First-principles data

Compound	System	Functional	Remark	Binding energy (positive if bound) relative to interstitial H 5.3 Å into the amorphous HfO2 (Fermi level at the VBM of monolayer WSe2) [eV]	Binding energy (positive if bound) relative to interstitial H 5.3 Å into the amorphous HfO2 (Fermi level at mid-gap of monolayer WSe2) [eV]	Binding energy (positive if bound) relative to interstitial H 5.3 Å into the amorphous HfO2 (Fermi level at the CBM of monolayer WSe2) [eV]
O dangling bond (back-bonded to two Hf atoms) with added H near the amorphous HfO₂/monolayer WSe₂ interface	1.4 Å from interface 2 on the amorphous HfO₂ side	r2SCAN+rVV10	one site in one model; a lower structure may be missing; not checked against measurements	0.81	0.81	0.56